the (001) InAg2Au3 surface (#10) (d_slab = 6.4 Å) was studied in DFT-HSE06 (remark: doubtful: the k-mesh, or the interpolation on it, may be too coarse), where its D(E) averaged from about 0.2 eV below to about 0.2 eV above EF equals 0.321 states/eV per atom.
Within rev-vdW-DF2, HfZrS4 (P2/m) is found to have a V/N of 22.8 Å³ per atom.